{"formula": "tetragonal BiBa4AsO", "sg": "I4mm", "case": "hole carriers", "xc": "HSE06+SOC", "thermopower at 600 K for a doping level of 1e+18 cm⁻³ [μV/K]": 459, "thermopower at 600 K for a doping level of 1e+19 cm⁻³ [μV/K]": 267, "thermopower at 600 K for a doping level of 1e+20 cm⁻³ [μV/K]": 107, "thermopower at 600 K for a doping level of 1e+21 cm⁻³ [μV/K]": 38}